DFT results

Q: What does r2SCAN on r2SCAN+rVV10 geometries give for a C atom (in C2H5; bonded to 3 H and C) of reacted AlEt3 (split into C4H10Al (on O) and C2H5 (on Ga)) on non-crystalline InGaZnO4 carrying 6.9 OH per nm² of surface (coverage 0.86 per nm²) (remark: one small patch, and a learned potential made the glass; the surface is metastable, as it has a lower form; other products may be lower)?
A: The net Bader charge of the carbon atom in the ground state is 0.02 e, the final-state partial charge on C from Bader analysis, including the charge of the core hole is -1.09 e and the screening electrons gained by the adsorbate with the core hole (Bader count, which overstates charge transfer) is 0.19.

Task: estimate the r2SCAN result for the complex formed by carbon replacing nitrogen and oxygen replacing nitrogen in c-BN (charge 0, atom: C with 4 B at 1.52 to 1.57 Å, part of the defect).
Answer: net Bader charge on C in the ground state -2.49 e